DFT results

| Formula | Space group | Functional | Remark | Result |
|---|---|---|---|---|
| MoW4S7Se3 | Cm | PET-OMat-S+D3(BJ) (machine-learned potential) | - | lowest optical phonon at the zone centre (negative if imaginary) 54.98 cm⁻¹ |
| ZnHgS2 | Pna21 | PET-OMAD-S (machine-learned potential) | - | lowest optical phonon at the zone centre (negative if imaginary) 30.67 cm⁻¹ |
| SrPdGa2 | R-3m | PET-MAD-S 1.6 (machine-learned potential) | - | lowest optical phonon at the zone centre (negative if imaginary) 43.62 cm⁻¹ |
| stannite CdAg2GeSe4 | - | DFT-PBEsol | - | lowest optical phonon at the zone centre (negative if imaginary) 26.20 cm⁻¹ |
| IrRuSrSi2 | I-4m2 | MACE-MPA-0 (machine-learned potential) | - | lowest optical phonon at the zone centre (negative if imaginary) 114.3 cm⁻¹ |
| Al5Co4Mn | P4/mmm | DFT-PBEsol | - | lowest optical phonon at the zone centre (negative if imaginary) 108.9 cm⁻¹ |
| Pt6Co5W | Cmmm | PET-OMat-S (machine-learned potential) | - | lowest optical phonon at the zone centre (negative if imaginary) 77.35 cm⁻¹ |
| SnAg2Y2 | P4/mbm | DFT-PBEsol | - | lowest optical phonon at the zone centre (negative if imaginary) 60.51 cm⁻¹ |
| Rh3Zr2Hf | Immm | DFT-PBEsol | - | lowest optical phonon at the zone centre (negative if imaginary) 96.93 cm⁻¹ |
| AgIr3Sc4 | R-3m | DFT-PBEsol | - | lowest optical phonon at the zone centre (negative if imaginary) 83.08 cm⁻¹ |
| Fr3OI | P63/mmc | DFT-PBEsol | - | lowest optical phonon at the zone centre (negative if imaginary) 21.43 cm⁻¹; mean electronic relative permittivity 4.035; long-wavelength refractive index (mean over directions) 2.009 |
| CdBaOS | P63mc | DFT-PBEsol | - | lowest optical phonon at the zone centre (negative if imaginary) 46.70 cm⁻¹ |
| Al6CuCo5 | Cmmm | DFT-PBEsol | - | lowest optical phonon at the zone centre (negative if imaginary) 112.8 cm⁻¹ |
| Sn2AuNi2 | P3m1 | SevenNet-0 (machine-learned potential) | - | lowest optical phonon at the zone centre (negative if imaginary) 53.44 cm⁻¹ |
| AlPtCoMn | F-43m | SevenNet-0 (machine-learned potential) | - | lowest optical phonon at the zone centre (negative if imaginary) 93.18 cm⁻¹ |
| Rh2In9 | P21/c | PET-OMAD-S (machine-learned potential) | - | lowest optical phonon at the zone centre (negative if imaginary) 14.72 cm⁻¹ |
| CoNi2Zn | R-3m | MACE-MPA-0 (machine-learned potential) | - | lowest optical phonon at the zone centre (negative if imaginary) 96.58 cm⁻¹ |
| Ga2Ag2Mg2Ba | R-3m | PET-OMat-S (machine-learned potential) | - | lowest optical phonon at the zone centre (negative if imaginary) 63.69 cm⁻¹ |
| Pd3Pt5 | P4/mmm | EAM (force field) | - | lowest optical phonon at the zone centre (negative if imaginary) 40.97 cm⁻¹ |
| Ni3Pt2Fe2 | I4/mmm | PET-OMat-S (machine-learned potential) | - | lowest optical phonon at the zone centre (negative if imaginary) 47.82 cm⁻¹ |
| ZnCu2PdY4 | R-3m | DFT-PBEsol | - | lowest optical phonon at the zone centre (negative if imaginary) 61.59 cm⁻¹ |
| Ag3Ba2Se2S2 | I4/mmm | DFT-r2SCAN | - | lowest optical phonon at the zone centre (negative if imaginary) -31.30 cm⁻¹ |
| Mn2YPN | Cmcm | DFT-PBEsol | doubtful: it relaxed to a cell whose proportions differ from the given one's by over 8% | lowest optical phonon at the zone centre (negative if imaginary) 131.5 cm⁻¹ |
| Cu6Sr2As5 | I4/mmm | DFT-PBEsol | - | lowest optical phonon at the zone centre (negative if imaginary) -47.55 cm⁻¹ |